{"formula": "OsFePb₂O₆", "sg": "No. 107", "xc": "hybrid DFT (HSE06)", "birefringence at 193 nm from the HSE06 band structure": 0.049, "193 nm refractive index calculated with the HSE06 hybrid functional": 2.46}
{"formula": "CsF₃", "sg": "No. 166", "case": "wavelength: 193", "xc": "hybrid DFT (HSE06)", "birefringence at 193 nm from the HSE06 band structure": 1.482}
{"formula": "defect chalcopyrite Ga₂MnS₄", "xc": "hybrid DFT (HSE06)", "birefringence at 193 nm from the HSE06 band structure": 0.096, "193 nm refractive index calculated with the HSE06 hybrid functional": 2.65}
{"formula": "Pt₂LaNaO₆", "sg": "No. 11", "xc": "hybrid DFT (HSE06)", "birefringence at 193 nm from the HSE06 band structure": 0.596, "193 nm refractive index calculated with the HSE06 hybrid functional": 2.18}